First-principles data

low-density a-InGaZnO₄ model with ρ = 5.53 g·cm⁻³, In atom (bonded to 5 O at 2.06 to 2.29 Å), defect-free, melt-quenched sample 6 by r2SCAN (remark: such values missed their lab check, which had only other elements; a learned potential made the glass) → ¹¹⁵In nuclear quadrupole coupling constant (C_Q) 221 MHz, EFG asymmetry parameter η 0.79